{"compound": "Rh", "space_group": "Fm-3m", "system": "dissolved Si", "method": "RPBE on r²SCAN geometries", "remark": "the same calculation in r2SCAN missed its lab check on differences between solutes", "equilibrium activation energy for diffusion by the vacancy mechanism, relative to its most stable site [eV]": 2.63}
{"compound": "Zr", "space_group": "P63/mmc, #194", "system": "Ti in solid solution", "method": "r²SCAN", "remark": "this method missed its lab check on differences between solutes", "equilibrium activation energy for diffusion by the vacancy mechanism, relative to its most stable site [eV]": 3.09}